Calculated properties

| formula | symmetry | system | method | remark | result |
|---|---|---|---|---|---|
| hexagonal ordered W0.25Mo0.75Se2 | P-6m2, no. 187 | neutral Mo vacancy (V_Mo) (site 1 of 2), calculated in a cell of 36 atoms | r²SCAN+D3(BJ) | doubtful: the moment doesn't fit the electron count, so bands are partly filled on this k-mesh | total spin moment m_s of the cell 0.678 μB; highest spin moment of any atom 0.084 μB |
| rhombohedral ordered InP0.2As0.8 | R3m, no. 160 | (11-20) surface, 8.6 Å thick | rev-vdW-DF2 | - | calculated lowest direct bandgap 0.858 eV |
| A15 V3Al | - | neutral vanadium vacancy (Vac_V), calculated in a cell of 32 atoms | optB86b-vdW | - | density of electronic states g(E) within roughly 0.4 eV on either side of the Fermi level 1.333 states/eV per atom |
| monoclinic HfGeSi4N8 | Pm, no. 6 | - | PET-OMat-S (machine-learned potential) | - | cell volume per atom 12.0 Å3/atom |
| TiCrSi2 | Imm2 | - | PBEsol | - | unit-cell parameter a 2.955 Å; lattice parameter b 7.769 Å; length of lattice vector c 4.590 Å; crystal density 4.917 g/cc; ⟨d_NN⟩ 2.473 Å; separation of the closest pair of atoms 2.453 Å |
| trigonal Co3ZnSi5 | P3m1, no. 156 | - | SevenNet-0 (machine-learned potential) | - | elastic stiffness constant C44 5.63 GPa |
| Sc4CN3 | Pm-3m | - | MACE-MPA-0 (machine-learned potential) | - | Hill shear modulus 130.8 GPa; VRH Young's modulus 312.5 GPa; max. Γ phonon freq. (computed cell) 531.8 cm^-1; ΔE_mix vs. Fm-3m ScN and Fm-3m ScC 34.84 meV atom⁻¹; Poisson's ratio (Voigt–Reuss–Hill average) 0.195; longitudinal wave velocity of the polycrystalline aggregate 9.232 km s⁻¹ |
| tetragonal MgHf2N3I | P4/mmm, no. 123 | - | PET-OMat-S (machine-learned potential) | - | elastic stiffness constant C44 30.86 GPa; Poisson's ratio (Voigt–Reuss–Hill average) 0.278; longitudinal wave velocity of the polycrystalline aggregate 4.741 km s⁻¹; isotropic aggregate V_S 2.628 km s⁻¹; Debye characteristic temperature from elastic data 352.4 K |
| tetragonal Na5Cd2As3 | I4/mmm, no. 139 | - | PBEsol | - | density of electronic states g(E) within roughly 0.4 eV on either side of the Fermi level 0.117 states/eV per atom |
| trigonal Tl2Ga2Se3Te | P3m1, no. 156 | Mg atom occupying a Tl lattice site (Mg_Tl) (next to 3 Te and 1 Tl), doped with 25% magnesium | PBE+D3(BJ) | doubtful | total spin moment m_s of the cell 0.226 μB; highest spin moment of any atom 0.063 μB |
| monoclinic NbCl4 | C2/m, no. 12 | Te atom occupying a Cl lattice site (Te_Cl) (site 1 of 3), 1 in every 24 substituted | PBE+D3(BJ) | - | calculated largest E_g near the Fermi energy 0.608 eV; calculated energy gap between occupied and unoccupied states 0.254 eV |
| Ba2TiTaO6 | P4/mmm | - | r2SCAN | - | unit-cell parameter a 4.052 Å; length of lattice vector c 8.121 Å; crystal density 7.465 g/cc; ⟨d_NN⟩ 2.173 Å; avg. distance from Ti to its 6 NNs 2.036 Å |